amorphous InGaZnO4, O atom (bonded to 2 In and 2 Zn; 3.82 Å from the defect) at an O vacancy holding one H (charge -1; as H on metal; the missing O was bonded to 1 In, 1 Ga and 2 Zn; nearest metals Ga at 2.0 Å, In at 2.1 Å, Zn at 2.3 Å, Zn at 2.4 Å and In at 3.6 Å)
functional: LAK on r2SCAN geometries
remark: such values missed their lab check; a learned potential made the glass; it may ionize in a larger cell; metals trap two of the electrons, and in HSE06 such forms are almost never as stable as charge +1
¹⁷O C_Q: 1.98 MHz